DFT results

Calculations on the neutral Nb(Hf) defect (site 2 of 3) in Hf5Nb3N8 in P2/m (32-atom host supercell, chemical potentials taken from the elemental phases) with PBE yield a formation energy of 1.31 eV.